Computed values

| compound | space group | case | functional | average nearest-neighbor distance ⟨dNN⟩ [Å] | film thickness t from the outermost nuclear positions [Å] | minimum interatomic distance [Å] |
|---|---|---|---|---|---|---|
| ZrRuIn | Cmcm | (001) surface, 11.0 Å film | DFT-r2SCAN | 2.650 | 9.294 | 2.506 |